Computed values

[SCAN] CaZn4S5 (I-4m2): effective mass of electrons = 0.23 mₑ
[r2SCAN] InAl3Sb3As (R3m) (remark: doubtful: the gap is so narrow that the bands may be inverted): effective mass of electrons = 0.08 mₑ
[PBEsol] CuBSSe (Cc): effective mass of electrons = 0.43 mₑ
[r2SCAN] MgHgZn2S4 (R3m): effective mass of electrons = 0.18 mₑ
[PBEsol] RbKCdTe2 (I-4m2): effective mass of electrons = 0.11 mₑ
[PBEsol] Ga5P4Sb (Imm2) (remark: doubtful): effective mass of electrons = 0.30 mₑ
[PBEsol] Rb2LaBiS4 (P2/m): effective mass of electrons = 0.40 mₑ
[WC] LaScV2O8 (I-4m2): effective mass of electrons = 1.15 mₑ
[PBEsol] Ca2In4S5O3 (Cm): effective mass of electrons = 0.25 mₑ
[PBEsol] CaTl2SiSe4 (I-42m): effective mass of electrons = 0.44 mₑ
[r2SCAN] NaMg2AlS4 (I-42m): effective mass of electrons = 0.29 mₑ
[PBEsol] Cs5AuS2Se (P4/mmm): effective mass of electrons = 0.43 mₑ
[HSE06] SrCa2S3 (P-3m1): effective mass of electrons = 0.40 mₑ
[GLLB-SC] Be2Cd2STe3 (Pmm2): effective mass of electrons = 0.18 mₑ
[PBEsol] Li2MgHfSe4 (P2/m) (remark: doubtful): effective mass of electrons = 0.35 mₑ
[PBEsol+U] Cd2GeSiN4 (I-4): effective mass of electrons = 0.21 mₑ